First-principles data

KNa₂SbBr₆ (P4/m, no. 83) / DFT (PBE) / ρ: 3.006 g/cc / mean NN distance: 2.944 Å / unit-cell parameter a: 8.086 Å / c lattice constant: 5.799 Å / average distance from the Br site to its first coordination shell: 2.844 Å